Calculations on ScCo4Si2 [P4_2/mnm] with r²SCAN yield a net magnetization of 0.80 μB/atom.